| Formula | Symmetry | Case | measured | Theory | Calculated smallest direct gap [eV] |
|---|---|---|---|---|---|
| cubic AlLaO3 | Pm-3m, No. 221 | +2.4% biaxial strain in the (111) plane | unstrained AlLaO3 (perovskite, R-3c): band gap 5.6 eV | HSE06@PBE | 5.123 |